DFT results

* Pnma NaMgF$_{3}$(010)/Fm$\bar{3}$m HfO$_{2}$(110): r²SCAN+rVV10 ideal work of separation 1.33 J/m^2, smallest cross-interface atomic separation 1.99 Å, interfacial dipole energy 0.15 eV
* P6$_{3}$mc AlN(11$\bar{2}$0)/Fm$\bar{3}$m Pd(111): r²SCAN+rVV10 (remark: an idealized interface; this method failed its lab check) frozen-ion inverse interfacial capacitance -1.7 m²/F, additional equivalent oxide thickness (EOT) with clamped ions -0.6 Å
* WTeSe/MgAl$_{2}$Se$_{4}$ bilayer: HSE06 with r²SCAN's spin-orbit shift calculated band gap E$_{g}$ of MgAl$_{2}$Se$_{4}$ 2.101 eV, calculated band gap E$_{g}$ of WTeSe 1.493 eV
* HfNI/GaS bilayer: HSE06 with r²SCAN's spin-orbit shift calculated band gap E$_{g}$ of GaS 3.297 eV, calculated band gap E$_{g}$ of HfNI 1.367 eV
* R$\bar{3}$c Ba$_{3}$W$_{2}$O$_{9}$(01$\bar{1}$2)/Fm$\bar{3}$m CaS(100): r²SCAN+rVV10 ideal work of separation 0.56 J/m^2, smallest cross-interface atomic separation 2.28 Å, interfacial dipole energy -0.31 eV
* GaN(0001) contacted by Mo$_{2}$C: r2SCAN interface energy E$_{int}$ 0.97 J/m^2
* 6H-SiC(0001) contacted by ErS: r²SCAN with HSE06 band edges (remark: this method failed its lab check; 4f levels left out) n-type Schottky barrier height 0.94 eV, p-type Schottky barrier height 1.96 eV
* a-Lu$_{0.8}$Si$_{0.2}$O$_{1.6}$/GaN insulator-semiconductor interface: r²SCAN with hybrid band edges (remark: a learned potential made the glass) valence band offset (VBO, barrier for holes from GaN into Lu$_{0.8}$Si$_{0.2}$O$_{1.6}$) 1.029 eV
* WB2 on Ge(001): r²SCAN with HSE06 band edges (remark: this method failed its lab check) n-type Schottky barrier height 0.49 eV, p-type Schottky barrier height 0.16 eV
* Fd$\bar{3}$m ZnGa$_{2}$O$_{4}$(110)/Im$\bar{3}$m Ta(110): r²SCAN+rVV10 (remark: this method missed its lab check) static dielectric constant κ of the film's parent bulk crystal perpendicular to the interface 10.5, electronic contribution to the film material's bulk dielectric constant along the normal 3.87
* interface of La$_{x}$Bi$_{1-x}$ScO$_{3}$ (x = 0.5) with KTa$_{x}$Sb$_{1-x}$O$_{3}$ (x = 0.25) on La$_{0.5}$Bi$_{0.5}$ScO$_{3}$(001): a dielectric-dependent hybrid with spin–orbit coupling valence-band offset (La$_{0.5}$Bi$_{0.5}$ScO$_{3}$ minus KTa$_{0.25}$Sb$_{0.75}$O$_{3}$) 1.307 eV, calculated band gap E$_{g}$ of La$_{0.5}$Bi$_{0.5}$ScO$_{3}$ 3.841 eV, calculated band gap E$_{g}$ of KTa$_{0.25}$Sb$_{0.75}$O$_{3}$ 2.615 eV
* Na as an interstitial at the interface of Si0.5Ge0.5 on Ge(001), 1.55×10¹⁴ per cm²: r2SCAN (remark: the alloy is an ordered stand-in) energy change on moving the impurity from bulk germanium to the interface -0.06 eV, interface segregation energy with respect to a bulk-like site in Si$_{0.5}$Ge$_{0.5}$ -0.03 eV, site energy inside Si$_{0.5}$Ge$_{0.5}$ with respect to that inside Ge -0.04 eV
* Al$_{3}$Ga/a-HfSiO$_{4}$ interface: r²SCAN with HSE06 band edges (remark: a learned potential made the glass; doubtful) p-type Schottky barrier height 4.76 eV
* P-4m2 AlInAs2(001) [zincblende (100)] on F-43m ZnSe(100), fit 2: r²SCAN+rVV10 (remark: not checked against measurements) valence-band offset (AlInAs$_{2}$ minus ZnSe) 0.34 eV, conduction-band offset (AlInAs$_{2}$ minus ZnSe) -0.30 eV
* P6$_{3}$/mmc Cr$_{2}$AlC(0001)/Pca2$_{1}$ ZrO$_{2}$(210): r²SCAN+rVV10 smallest cross-interface atomic separation 2.01 Å, interfacial dipole energy 1.26 eV
* Fm-3m Pb(111) on P63/m Ba4Ta2O9(0001): r²SCAN+rVV10 (remark: this method failed a lab check: work of separation) ideal work of separation 0.62 J/m^2
* P$\bar{4}$m2 InGaSb$_{2}$(100) [zincblende (110)]/I$\bar{4}$2d ZnGeAs$_{2}$(110): r²SCAN+rVV10 ideal work of separation 0.85 J/m^2, smallest cross-interface atomic separation 2.42 Å, interfacial dipole energy -0.35 eV
* Si(001)/CoSi$_{2}$(001) heterointerface of the sevenfold type with Sb atoms occupying Si sites, at a coverage of 0.84 × 10¹⁴ atoms cm⁻²: r2SCAN (remark: a nearly equal site gives another shift; the contact is strongly strained; the reference site may not be converged; an idealized interface; this method failed its lab check) energy change on moving the impurity from bulk silicon to the interface -0.50 eV, interface segregation energy with respect to a bulk-like site in CoSi$_{2}$ -0.90 eV
* Ta2Si on AlGaN2(0001): r²SCAN with HSE06 band edges (remark: this method failed its lab check) n-type Schottky barrier height 0.81 eV, p-type Schottky barrier height 3.37 eV
* amorphous Hf0.6La0.4O1.8 on GaN: r2SCAN (remark: a learned potential made the glass) density ρ of the insulating film 7.774 g/cm^3, ion-clamped dielectric constant of the insulator 4.109
* Cr/a-HfSiO$_{4}$ interface: r²SCAN with HSE06 band edges (remark: a learned potential made the glass; doubtful) p-type Schottky barrier height 4.616 eV
* P-4m2 InGaSb2(100) [zincblende (110)] on I-42d AgInTe2(110): r²SCAN+rVV10 (remark: not checked against measurements) valence-band offset (InGaSb$_{2}$ minus AgInTe$_{2}$) 0.39 eV, conduction-band offset (InGaSb$_{2}$ minus AgInTe$_{2}$) -0.14 eV
* BaHf/a-ZrO$_{2}$ interface: r²SCAN with HSE06 band edges (remark: a learned potential made the glass; doubtful) p-type Schottky barrier height 4.382 eV
* CuAu(101) on HfO2(210) (polar orthorhombic hafnia structure): r²SCAN+rVV10 vertical distance across the interface 1.98 Å
* P21 HfZrO4(102) on Fm-3m Ag(111): r²SCAN+rVV10 (remark: this method missed its lab check) out-of-plane ε$_{∞}$ of the film 4.87
* AlN(0001) contacted by Bi: r2SCAN interface energy E$_{int}$ 1.97 J/m^2
* P4$_{2}$/mnm MgF$_{2}$(101)/P6$_{3}$/mmc Ru(0001): r²SCAN+rVV10 (remark: this method missed its lab check) static dielectric constant κ of the film's parent bulk crystal perpendicular to the interface 4.72, electronic contribution to the film material's bulk dielectric constant along the normal 1.98
* interface of BaTiO$_{3}$ with LaSc$_{x}$In$_{1-x}$O$_{3}$ (x = 0.25) on BaTiO$_{3}$(001): a dielectric-dependent hybrid with spin–orbit coupling (remark: this method failed a lab check: barrier for electrons) conduction-band offset (LaSc$_{0.25}$In$_{0.75}$O$_{3}$ minus BaTiO$_{3}$) 2.355 eV
* Fm$\bar{3}$m NaCl(100)/Fm$\bar{3}$m PbSe(100): r²SCAN+rVV10 ideal work of separation 0.27 J/m^2, smallest cross-interface atomic separation 3.21 Å, interfacial dipole energy -0.26 eV
* F$\bar{4}$3m BN(110)/R$\bar{3}$m YOF(0001): r²SCAN+rVV10 ideal work of separation 0.45 J/m^2, smallest cross-interface atomic separation 1.46 Å, interfacial dipole energy 1.63 eV
* In0.125Ga0.875P/In0.25Ga0.75As0.3125P0.6875 on AlAs0.375P0.625(001): HSE06 with spin–orbit coupling conduction-band offset (In$_{0.25}$Ga$_{0.75}$As$_{0.3125}$P$_{0.6875}$ minus In$_{0.125}$Ga$_{0.875}$P) -0.007 eV, valence-band offset (In$_{0.125}$Ga$_{0.875}$P minus In$_{0.25}$Ga$_{0.75}$As$_{0.3125}$P$_{0.6875}$) -0.227 eV, calculated band gap E$_{g}$ of In$_{0.125}$Ga$_{0.875}$P 2.073 eV, calculated band gap E$_{g}$ of In$_{0.25}$Ga$_{0.75}$As$_{0.3125}$P$_{0.6875}$ 1.839 eV
* F$\bar{4}$3m SiGe(110)/P$\bar{4}$m2 AlInP$_{2}$(112) [zincblende (110)] heterojunction, lattice match 2: r²SCAN+rVV10 with HSE06 band edges (remark: not checked against measurements) valence-band offset (SiGe minus AlInP$_{2}$) 0.97 eV, conduction-band offset (SiGe minus AlInP$_{2}$) -0.21 eV